r²SCAN run on rhombohedral Ti2V2W3 (R-3m, No. 166), (10-11) face, 3.7 Å film finished: mean distance to the nearest neighbour = 2.453 Å, distance between the film's outermost nuclei = 3.030 Å, shortest distance between two atoms = 2.353 Å
GGA-PBEsol run on orthorhombic Y7Au2Te2 (Imm2, No. 44) finished: density of states within about 0.4 eV of the Fermi level = 0.961 states/eV per atom
HSE run on monoclinic Ge7S2Se4Te (Cm, No. 8), neutral Te antisite on the S site (site 1 of 2), 42-atom cell finished: calculated widest gap near the Fermi level = 0.386 eV, calculated gap between filled and empty levels = 0.386 eV
r²SCAN run on orthorhombic Ca2NbNi3As4 (C222, No. 21) finished: lattice constant a = 5.834 Å, lattice constant b = 5.846 Å, lattice constant c = 10.11 Å
r²SCAN run on monoclinic Hf2Mo3Ge4 (P21/c, No. 14), (0 1 0) face, 10.2 Å film finished: work function = 3.85 eV
r²SCAN+rVV10 run on monoclinic ordered MoVSe3.5Te0.5 (Cm, No. 8), neutral native vanadium interstitial, 24-atom cell (remark: doubtful: the cells may differ in a second way, such as a distortion that only some of them made, so their differences needn't come from the stated change) finished: density of states within about 0.4 eV of the Fermi level = 0.564 states/eV per atom, spin polarisation near the Fermi level = 19.71 %, net spin moment of the cell = 7.673 μB, largest spin moment on one atom = 2.492 μB
SOGGA run on tetragonal CaRh2GaSi (P4/nmm, No. 129), (1 0 0) face, 8.2 Å film finished: work function = 3.92 eV
r²SCAN run on Ag3Cu, (110) film, about 8 Å thick ({100} on the underlying cubic axes), with Cd for the outermost Ag (remark: doubtful) finished: density of states within about 0.2 eV of the Fermi level = 0.276 states/eV per atom
r²SCAN run on cubic MgIn7 (Fm-3m, No. 225), neutral native Mg interstitial, 32-atom cell, Mg-rich (remark: doubtful) finished: formation energy = 0.71 eV
optB88-vdW run on tetragonal SrMgTiPt2 (I-4m2, No. 119), Ca replacing Mg, 1 in 5 (remark: doubtful: it includes the strain energy of another functional's geometry) finished: substitution energy = 0.48 eV
MACE-MPA-0 (machine-learned potential) run on Ti4NbCN4 (I4/mmm), neutral Ti vacancy (next to 6 N), 50-atom cell, from the pure elements finished: formation energy = 3.28 eV
HSE run on monoclinic Cu2CdSiSSe3 (Cm, No. 8) finished: lattice constant a = 8.005 Å, lattice constant b = 8.051 Å, lattice constant c = 6.700 Å, density = 5.106 g/cm³, mean distance to the nearest neighbour = 2.296 Å, β of the conventional cell = 126.1 °
r²SCAN run on tetragonal Sr2Rh4PdSb3 (P-4m2, No. 115), neutral vacancy on the Sb sublattice (4-fold site), 30-atom cell, from the pure elements finished: formation energy = 2.88 eV
r²SCAN run on hexagonal MgZr6Sn (P-6m2, No. 187) finished: lattice constant a = 6.330 Å, lattice constant c = 5.167 Å
HISS run on orthorhombic Rb3AuSn4 (Pmmn, No. 59), (1 0 0) face, 14.1 Å film finished: calculated smallest direct gap = 0.953 eV
r²SCAN+rVV10 run on HfRuPdGa (I-4m2), (100) surface, 8.4 Å film finished: density of states within about 0.2 eV of the Fermi level = 0.519 states/eV per atom
GGA-PBEsol run on Ba4PtP, (001)-oriented film, about 10 Å thick (on the ordered crystal's own axes), with Pd for the outermost Pt finished: mean distance to the nearest neighbour = 3.054 Å, height between the outermost atoms = 6.775 Å, distance from a replaced site to the nearest atom of the rest of the film = 3.026 Å
r²SCAN run on orthorhombic ordered Ta0.5Nb1.5C (Pmn21, No. 31), (1 0 0) face, 6.1 Å film finished: work function = 3.47 eV
r²SCAN run on monoclinic BaLiCdGa2 (C2, No. 5) finished: volume = 24.6 Å³/atom
r²SCAN run on MoCo2Al (Fm-3m), neutral Al-on-Co antisite, 32-atom cell finished: density of states within about 0.4 eV of the Fermi level = 0.456 states/eV per atom, spin polarisation near the Fermi level = 86.25 %, net spin moment of the cell = 23.94 μB, largest spin moment on one atom = 1.465 μB
HISS run on orthorhombic Ag2SnTe3 (Fdd2, No. 43), (0 1 0) face, 13.5 Å film finished: electron affinity = 4.65 eV
r²SCAN run on monoclinic Hf2Co3Si4 (P21/c, No. 14), (0 0 1) face, 9.6 Å film finished: surface energy = 2.40 J/m2
GGA-PBEsol run on Nb5Te4 (I4/m), Zn substituting for Nb (12-fold site), 1 in 25 (remark: doubtful: it relaxed to a cell whose proportions differ from the given one's by over 8%) finished: substitution energy = 1.47 eV
MACE-MPA-0 (machine-learned potential) run on orthorhombic MgCuSnS4 (Imma, No. 74), neutral vacancy on the S sublattice (next to 1 Cu, 2 Mg and 1 Sn), 28-atom cell, from the pure elements finished: formation energy = -0.16 eV